Calculated properties

At the HSE06 hybrid DFT level, a pair made of O-site N and O-site N in baddeleyite (ZrO₂) (charge +3, spin 1/2, on the O site with 3 Zr at a mean 2.09 Å and the O site with 3 Zr at a mean 2.09 Å, about C1 symmetry, nucleus: Zr with 6 O at 2.04 to 2.26 Å and 1 N at 2.49 Å, 2.49 Å from the atom with the most spin) (remark: the isotropic part lacks core polarization) shows a ⁹¹Zr anisotropic hyperfine coupling constant b (A∥ = a + 2b) of -3.16 MHz.